PBE0-D3(BJ) predicts that gaseous Ni(C5Me5)2 has an open-shell broken-symmetry singlet energy relative to the triplet of 37.1 kJ mol⁻¹.

ωB97M-V//PBE0-D3(BJ) predicts that gaseous NiCl2(NH2Me) has an open-shell broken-symmetry singlet energy relative to the triplet of 43.4 kJ mol⁻¹.